DFT (PBEsol) gives ordered NbMo1.5W1.5 (space group R-3m) (2 + 2 superlattice) an E_f of -0.07 eV per atom.